Simulation summary

compound & space group & method & result \\
\hline
MoTe2O7 & P21/c & HSE06 hybrid DFT & calculated minimum direct band gap 4.10 eV; calculated electronic band gap E$_{g}$ with SOC included 4.02 eV \\
La$_{2}$HfO$_{5}$ & Pnma & HSE06 hybrid DFT & calculated minimum direct band gap 5.62 eV \\
Mg$_{10}$Ni$_{5}$Sc$_{4}$O$_{21}$ & C2/m & HSE06 hybrid DFT & calculated minimum direct band gap 5.15 eV; ΔE vs. competing phases 51 meV per atom \\
Mg15Ga4O21 & Cm & HSE06 hybrid DFT & calculated minimum direct band gap 4.94 eV; density 4.21 g/cc \\